Computed values

Li₂RuSb₂ (space group Cmcm, #63), Sn atom occupying a Sb lattice site, doped with 12.5% tin / PBEsol / lattice constant a 6.032 Å / lattice constant b 13.92 Å / lattice constant c 4.954 Å / mean distance from the doped site to its 10 nearest neighbours 2.994 Å / change in volume per atom -0.531 %
Li₂AgCl₃ (space group Immm, #71), neutral native Ag interstitial, relative to the pure elements, supercell of 30 atoms / SevenNet-l3i5+D3(BJ) (machine-learned potential) / formation energy 1.8 eV
Ge₂SnSi₃N₈ (space group C2, #5) / PBEsol / volume 11 Å³ per atom
TaW (space group C2/m, #12) / PBEsol / formation energy -0.1 eV per atom
(001) Hf₂TaC₃ surface (space group I4/mmm, #139), film 6.8 angstroms in thickness / PBE / work function 3.5 eV
WCrSi4 (space group Cmmm), (100) surface, 8.9 Å film / LDA (remark: doubtful) / work function 4.6 eV
PdNiIn3 (space group P3m1) / PBEsol / lattice constant a 4.439 Å / lattice constant c 5.426 Å / density 9.138 g/cm³ / mean distance to the nearest neighbour 2.680 Å / shortest distance between two atoms 2.644 Å
(100) Cu₂NI surface (space group C2, #5), film 7.0 angstroms in thickness / PBEsol (remark: doubtful) / work function 5.4 eV
HfZrTiGeO₈ (space group Pmmm, #47) / MACE-MPA-0 (machine-learned potential) / shear modulus (Hill average) 97.82 GPa / Young's modulus (Hill average) 252.6 GPa / highest zone-centre vibration of the computed cell 765.6 cm⁻¹ / Poisson's ratio (Hill average) 0.291 / longitudinal speed of sound in a polycrystal 7.331 km/s / transverse speed of sound in a polycrystal 3.980 km/s
LaY (space group P3m1, #156), K atom occupying a La lattice site (site 1 of 2), doped with 12.5% potassium / PBE / density of states within about 0.4 eV of the Fermi level 1.595 states/eV per atom
Ta₂WPtSi₄ (space group Pm, #6) / PET-OMat-S (machine-learned potential) / formation energy -0.2 eV per atom
Pt₂SSe₂Te (space group P3m1, #156), neutral Pt vacancy (next to 3 S and 3 Te), 24-atom simulation cell / r2SCAN+D3(BJ) / mean outward shift of the defect site's first shell of neighbours 0.112 Å / largest shift of a host atom 0.216 Å